Calculations on La2RuGaSb (space group P4/mmm) with MACE-MPA-0 (machine-learned potential) yield a lowest Γ-point phonon frequency excluding acoustic modes (imaginary reported as negative) of 27.16 cm^-1. Calculations on Hf3N4 (hafnium(IV) nitride) (space group R-3m) with DFT-r2SCAN yield a lowest Γ-point phonon frequency excluding acoustic modes (imaginary reported as negative) of 58.70 cm^-1, a Tr(κL)/3 at 300 K of 7.454 W/(m K), an in-plane (⊥ c) lattice thermal conductivity at 300 K of 8.283 W/(m K) and a direction-averaged lattice contribution to the thermal conductivity at 300 K with every element isotopically pure of 7.473 W/(m K). Calculations on SrRuTeO6 (space group P312) (-2.4% [0001] uniaxial strain) with DFT-r2SCAN yield a lowest Γ-point phonon frequency excluding acoustic modes (imaginary reported as negative) of 132.6 cm^-1. Calculations on Zr2TiAu (space group P4/mmm) with WC yield a lowest Γ-point phonon frequency excluding acoustic modes (imaginary reported as negative) of 98.93 cm^-1. With MACE-MPA-0 (machine-learned potential), we obtain for KInSTe (space group Cc) a lowest Γ-point phonon frequency excluding acoustic modes (imaginary reported as negative) of 40.69 cm^-1. With DFT-PBEsol, we obtain for Zn2SnGeN4 (space group I-4) (-0.5% [001] uniaxial strain) a lowest Γ-point phonon frequency excluding acoustic modes (imaginary reported as negative) of 150.5 cm^-1, a Tr(κL)/3 at 300 K of 44.35 W/(m K), an in-plane (⊥ c) lattice thermal conductivity at 300 K of 43.26 W/(m K), a κph ∥ c at 300 K of 46.52 W/(m K) and a direction-averaged lattice contribution to the thermal conductivity at 300 K with every element isotopically pure of 48.26 W/(m K). Calculations on Fr2NbSeCl5 (space group I4mm) (-1.5% [001] uniaxial strain) with DFT-r2SCAN yield a lowest Γ-point phonon frequency excluding acoustic modes (imaginary reported as negative) of 35.30 cm^-1, an orientationally averaged electronic relative permittivity εr,∞ of 3.234, a zero-frequency electronic refractive index (directional average) of 1.798 and a double refraction (ne − no) of 0.088. With DFT-PBEsol, we obtain for Ta2TiV2N5 (space group P3m1) a lowest Γ-point phonon frequency excluding acoustic modes (imaginary reported as negative) of 90.15 cm^-1, a basal-plane resistivity due to electron-phonon scattering at 300 K of 22.22 μΩ-cm, a 300 K lattice-scattering resistivity along c of 277.8 μΩ-cm, an electron-phonon coupling strength λ of 0.253 and a mean free path le of conduction electrons at 300 K of 12.86 nm. Calculations on AgAuSe2 (space group C2/m) (with the lattice vectors of AgAuS2) with DFT-PBEsol yield a lowest Γ-point phonon frequency excluding acoustic modes (imaginary reported as negative) of 59.79 cm^-1. Calculations on NiAs-type SnCu with DFT-r2SCAN yield a lowest Γ-point phonon frequency excluding acoustic modes (imaginary reported as negative) of 109.1 cm^-1. With DFT-HSE06, we obtain for Ba2ZnO3 (space group Immm) a lowest Γ-point phonon frequency excluding acoustic modes (imaginary reported as negative) of -100.1 cm^-1. With PET-OMAD-S (machine-learned potential), we obtain for Ca2MgNBi (space group P4/mmm) a lowest Γ-point phonon frequency excluding acoustic modes (imaginary reported as negative) of 70.31 cm^-1.